When wurtzite AlN with Mg replacing Al at the 180° domain wall on (10-10) (zigzag wall with the IDB* structure, biaxial strain ⊥ c = +4%, q = -1, wall area 94 Å²/defect, wall planarity enforced during motion) is calculated with PBEsol on r2SCAN+rVV10 geometries (remark: not checked against measurements; uncorrected for its images' field, which can attract the wall), the E_a for the wall step through the defect, easier direction is 1.634 eV, the energy barrier for the domain wall to step through the defect in the harder direction is 1.836 eV, the maximum cumulative energy rise as the domain wall passes the defect, easier direction is 1.913 eV and the ΔE_barrier for the DW to pass the defect, overall, harder direction is 1.923 eV.
When an O atom (bonded to 2 Ga and 1 Zn at 1.84 to 2.04 Å) in amorphous 1:1:4 indium-gallium-zinc oxide (defect-free, melt-quenched sample 3) is calculated with HSE06 on r2SCAN geometries (remark: such values missed their lab check; a learned potential made the glass), the electric quadrupole coupling constant C_Q of the O-17 nucleus is 5.10 MHz.
We ran HISS on a Si vacancy defect in α-quartz SiO₂ in P3₂21 (spin-polarized, total moment 0 μB at charge state -2 and 1 μB at charge state -3) (remark: an unsure charge correction; this method missed its lab check) and found that its charge-state transition level (2-/3-) referenced to the VBM is 6.07 eV and its charge-state transition level (2-/3-) under the CBM is 2.90 eV.
When the reaction Si-H* + SiMe3(NMe2) → Si-SiMe3* + HNMe2 (ligand exchange on a hydrogen-ended surface) on H-terminated Si₀.₅Ge₀.₅(100)-(2×1) with one H per dimer atom (surface cell area 1.22 nm²) is calculated with HSE06-D3(BJ)//r2SCAN+rVV10 (remark: not checked against measurements; one random arrangement of the alloy), the E_ads before reaction (negative = bound) is -0.57 eV, the energy of the separated products relative to the separated reactants is -0.18 eV, the reaction energy excluding product desorption (separated reactants to adsorbed products) is -0.53 eV and the desorption energy of the volatile product is 0.35 eV.
We ran optB88-vdW//r2SCAN+rVV10 on the reaction [C2H5O]* + HfCl4 → Cl* + [C2H5O]HfCl3* at a full inhibitor layer of ethanol (bound by EtOH + OH* → C2H5O* + H2O; 4.5 per nm²) on hydroxylated m-ZrO₂(-111) with 4.5 bridging OH/nm² (1.33 nm² surface unit cell) (remark: not checked against measurements; in the adsorbed product the ligand only bridges to the surface; other bonds change too) and found that its reaction energy from the separated reactants to the adsorbed products is -2.32 eV.
When the conversion of surface-bound Zn(C₂H₅)₂Cl and RuCl₃ into surface-bound Ru(C₂H₅)Cl₃ and Zn(C₂H₅)Cl on Ru(0001) is calculated with optB88-vdW//rev-vdW-DF2 (remark: the same calculation in rev-vdW-DF2 missed its lab check; only an estimate, as no saddle converged; a reactant or product has no intact minimum), the activation barrier from reactants adsorbed at infinite separation is 0.05 eV.
When the Si self-interstitial in Hf₂Si in I4/mcm is calculated with RPBE + defect scattering theory (remark: not checked against measurements; another form has nearly the same energy), the isotropic average of the dilute-limit defect resistivity per at.% is 35.5 μΩ cm per at.%.
We ran HSE06-D3(BJ)//r2SCAN+rVV10 on the etch step (*Si)3Si• + CH3F(g) → (*Si)3SiF + CH3(g) (the dangling bond taking F from CH3F) on Si(111) with a single hydrogen atom chemisorbed on each first-layer silicon atom (1.15 nm² supercell) (remark: this method missed its lab check on barriers; semilocal DFT tends to lower or remove radicals' barriers) and found that its activation barrier relative to the adsorbed reactants is 0.97 eV, its relative TS energy (separated reactants = 0) is 0.83 eV, its E(TS) − E(adsorbed products) is 1.74 eV and its overall reaction barrier, taken as the greatest climb from any state to a later one on the energy profile including desorption is 0.97 eV.
We ran HSE06 (relaxed in HSE06) + transition-state theory with r2SCAN prefactors on two H trapped at one O vacancy in amorphous In–Zn–O with an In:Zn cation ratio of 1:5 (site average) (remark: a learned potential made the glass; not checked against measurements; in r2SCAN it would probably ionise first at some sites) and found that its log10 of the hop rate (s⁻¹) for the lowest-barrier H jump between metal atoms, charge state 0, 100 °C is 1.9, its log10 of the hop rate (s⁻¹) for the lowest-barrier H jump between metal atoms, charge state 0, 250 °C is 5.3 and its log10 of the hop rate (s⁻¹) for the lowest-barrier H jump between metal atoms, charge state 0, 400 °C is 7.2.
We ran r2SCAN with HSE06 band edges on an interstitial F atom in α-quartz GeO₂ in P3₁21 (at the chemical-potential limit giving the lowest formation energy, Δμ(F) = -2.43 eV (elemental reference)) (remark: a lower state may be missing; the guest may have taken a host atom's site; not checked against measurements) and found that its E_form at the VBM (q = +2) is -0.18 eV.
We ran r2SCAN + Landauer transport on the asymmetric 54.0° grain boundary (-2 -11 8)/(-4 -1 2) (Σ63) in fcc Ir (remark: this method missed its lab check; a lower structure may exist) and found that its Sharvin-corrected specific resistance is 0.629 fΩ m², its mean electron reflection probability is 56.0 % and its Landauer conductance per unit cross-sectional area is 0.8911 ×10¹⁵ S/m².
When an O atom (bonded to 4 In at 2.15 to 2.45 Å) in a-In-Zn-O (cation ratio In:Zn = 1:1) (defect-free, melt-quenched sample 2) is calculated with HSE06 on r2SCAN geometries (remark: such values missed their lab check; a learned potential made the glass), the electric quadrupole coupling constant C_Q of the O-17 nucleus is 1.78 MHz.
We ran r²SCAN on F on Si's site in MoSi2 in I4/mmm and found that its ΔV_rel, 225-site supercell is 1.6 Å³, its minimum interatomic distance between the defect atom and Mo is 2.13 Å, its off-center displacement of the F defect atom is 0.52 Å and its Bader charge of the F defect atom is -0.78 e.
We ran HSE06 on a pair made of a Li-on-Ga substitution and an interstitial H atom in β-Ga₂O₃ (most favourable atomic arrangement for each defect charge) (remark: not checked against measurements) and found that its charge-state transition level (0/1-) referenced to the VBM is 1.34 eV, its pressure coefficient of the (0/-1) charge transition level with respect to the valence band edge is -7 meV/GPa and its pressure coefficient of E_C − ε(0/-1) is 53 meV/GPa.
We ran ωB97M-V//ωB97X-D3(BJ) on gaseous InHI⁻ (anion of: hydridoiodoindium) and found that its multiplicity of the most stable spin state is 1.
We ran r2SCAN+rVV10 on r2SCAN geometries on a-SiO₂ with one OH per six Si and one extra Na atom (charge state q = +1, arithmetic mean over cells) (remark: not checked against measurements; the glass is a bond-switching model) and found that its ΔE‡ for 10 Å migration from the lowest-energy site is 0.62 eV.
When the gas-phase dissociation Ru(PhEt)(chd) → Ru(chd) + PhEt (PhEt: ethylbenzene, chd: 1,3-cyclohexadiene) is calculated with ωB97M-V//ωB97X-D3(BJ) (remark: not checked against measurements), the D_0 is 3.16 eV.
When the gas-phase reaction TePh2 → TePh + Ph is calculated with a collision-limit estimate on r2SCAN-D4//PBE0-D3(BJ) (remark: not checked against measurements), the log10 of an upper bound on the high-pressure rate constant in s⁻¹ at 200 °C is -7.8, the log10 of an upper bound on the high-pressure rate constant in s⁻¹ at 300 °C is -3.1 and the log10 of an upper bound on the high-pressure rate constant in s⁻¹ at 400 °C is 0.2.
When sulfur on a silicon site at a coherent twin boundary (CTB) on (111) in SiC in F-43m (rotation-type twin, total supercell charge 0) is calculated with r²SCAN, the sulfur Bader net charge at the nearest site to the fault plane is 0.12 e, the nearest-neighbor distance of S on the site nearest the fault plane is 1.789 Å, the Q_Bader(S), far from the fault is 0.12 e, the nearest-neighbor distance of S far from the fault is 1.801 Å and the relaxation volume Ω_rel in the bulk-like region distant from the fault is 1.8 Å³.
When the gas-phase ion-pair formation e⁻ + tBuCl → tBu⁺ + Cl⁻ + e⁻ (parent molecule: tert-butyl chloride) is calculated with CCSD(T)//ωB97X-D3(BJ) (remark: not checked against measurements), the thermochemical threshold at 0 K is 6.89 eV.
We ran r2SCAN + a Boltzmann size-effect model on InAgLi₂ in F-43m (single-crystalline, (111) top surface, in-plane current with I ⟂ [10-1], specularity parameter p = 0 at all surfaces) (remark: not checked against measurements; its bulk resistivity comes from a calculation that missed its lab check) and found that its resistivity of a 5 nm wide square wire at 295 K is 26.3 μΩ-cm, its resistivity of a 10 nm wide square wire at 295 K is 17.0 μΩ-cm and its resistivity of a 20 nm wide square wire at 295 K is 12.3 μΩ-cm.
We ran HSE06 on N on Se's site in free-standing monolayer 1T-PtSe2 (remark: a hybrid suits the metal reservoir poorly; a lower bound, as the guest's own compounds aren't counted; not checked against measurements) and found that its formation energy in charge state 0, Pt-rich conditions, with N in equilibrium with N₂ gas is 2.86 eV and its formation energy in charge state 0, Se-rich conditions, with N in equilibrium with N₂ gas is 3.64 eV.
We ran LAK on r2SCAN geometries on an O atom (bonded to 2 In and 2 Zn; 3.25 Å from the defect) at an O vacancy (charge +2; the missing O was bonded to 1 Ga and 3 Zn; nearest metals Ga at 1.8 Å, Zn at 2.0 Å, Zn at 2.2 Å, Zn at 2.7 Å and In at 3.6 Å) in amorphous 2:1:2 indium-gallium-zinc oxide (remark: such values missed their lab check; a learned potential made the glass) and found that its electric quadrupole coupling constant C_Q of the O-17 nucleus is -2.10 MHz.
When Ge-substituted Pca2₁ Hf₀.₂₅Zr₀.₇₅O₂, 6.25% of cation sites (stress-free, single Zr₂₃Hf₇Ge₂O₆₄ special quasirandom structure, collective polarization reversal through the Pbcm intermediate with oxygen crossing the cation planes) is calculated with r²SCAN (remark: not checked against measurements), the ferroelectric switching barrier is 168.2 meV per formula unit, the reaction energy of polarization switching, E_final − E_initial, without dopant rearrangement is -0.1 meV per formula unit and the spontaneous polarisation along c, taken as half the switched charge is 79.3 μC cm⁻².
We ran optB88-vdW//rev-vdW-DF2 on CO adsorbed on Co/Si-terminated CoSi(100) (1.17 nm² surface supercell) (remark: not checked against measurements) and found that its average adsorption energy per adsorbate at a coverage of 0.9 nm⁻² (negative if bound) is -2.04 eV, its average adsorption energy per adsorbate at a coverage of 3.4 nm⁻² (negative if bound) is -2.05 eV, its average adsorption energy per adsorbate at a coverage of 5.1 nm⁻² (negative if bound) is -2.06 eV, its average adsorption energy per adsorbate at a coverage of 6.0 nm⁻² (negative if bound) is -1.85 eV, its average adsorption energy per adsorbate at a coverage of 8.5 nm⁻² (negative if bound) is -1.44 eV and its average adsorption energy per adsorbate at a coverage of 10.2 nm⁻² (negative if bound) is -1.26 eV.
When subsurface interstitial C under the Ru/Si-terminated CsCl-type RuSi(110) surface (C areal density 1.4 nm⁻², energetically preferred site in the top 2.15 Å of the solid) is calculated with r2SCAN+rVV10 on rescaled rev-vdW-DF2 geometries (remark: the same calculation in rev-vdW-DF2 missed its lab check on pure metals), the C absorption energy relative to CH₄(g) − 2 H₂(g) (negative if exothermic) is 3.62 eV and the energy relative to adsorbed C is 1.08 eV.
When an As-on-O substitution in cubic Y₂O₃ in Ia-3 is calculated with r2SCAN with HSE06 band edges (remark: an unsure finite-size correction; the host's gap may be too narrow; this method missed its lab check), the charge-state transition level (5+/3+) referenced to the VBM is 1.82 eV, the charge-state transition level (5+/3+) under the CBM is 3.83 eV, the charge-state transition level (3+/1+) referenced to the VBM is 2.02 eV and the charge-state transition level (3+/1+) under the CBM is 3.63 eV.
When the boron–molybdenum neutral-atom pair in isolation (lowest electronic state found, interaction energy divided by the bare nuclear Coulomb repulsion) is calculated with scalar-relativistic r2SCAN (remark: not checked against measurements), the screening function at r = 0.4 Å is 0.114, the screening function at r = 0.45 Å is 0.0929, the screening function at r = 0.5 Å is 0.0765, the screening function at r = 0.6 Å is 0.0532, the screening function at r = 0.7 Å is 0.0371 and the screening function at r = 0.8 Å is 0.0252.
When an O atom (of a hydroxyl; neighbours In at 2.17 Å (which has 6 O), Ga at 2.17 Å (6 O), In at 2.34 Å (5 O); H at 0.979 Å; 0.98 Å from the defect) at an O vacancy holding two H (charge +2; as one H on metal and a hydroxyl; the missing O was bonded to 3 In; nearest metals In at 1.8 Å, In at 2.2 Å, In at 2.3 Å, In at 3.7 Å and In at 3.7 Å) in a-In-Ga-O (cation ratio In:Ga = 3:1) is calculated with HSE06 ΔSCF on r2SCAN geometries (remark: a learned potential made the glass; without the cell's charged background, about 0.2 eV higher per unit of positive charge), the O 1s core-level binding energy shift relative to the O average in the defect-free film is 1.49 eV.
When an isolated pair of neutral Li and Si atoms (lowest electronic state found, relative to the separate atoms) is calculated with scalar-relativistic r2SCAN (remark: not checked against measurements), the interaction potential at an internuclear distance of 0.05 Å is 8691.1 eV, the interaction potential at an internuclear distance of 0.07 Å is 5572.9 eV, the interaction potential at an internuclear distance of 0.1 Å is 3339.1 eV, the interaction potential at an internuclear distance of 0.125 Å is 2353.3 eV, the interaction potential at an internuclear distance of 0.15 Å is 1735.9 eV and the interaction potential at an internuclear distance of 0.2 Å is 1044.8 eV.
When the gas-phase reaction SiBr3CH3 → SiBr2CH2 + HBr is calculated with ωB97M-V//PBE0-D3(BJ) (remark: this method missed its lab check on main-group barriers), the ΔH‡ at 298 K for one step is 333.1 kJ/mol.
When a pair made of a F-on-O substitution and an Al vacancy defect in θ-Al₂O₃ (most favourable atomic arrangement for each defect charge) is calculated with HSE06 (remark: the supercell may bias an open shell's anisotropy; not checked against measurements), the dE_f/dε_∥ ((001) biaxial strain, tension positive, charge state -1, E_F = E_VBM) is 186 meV/% and the strain derivative of the defect formation energy under uniaxial tension along [100], charge state -1, Fermi level at the VBM is 6 meV/%.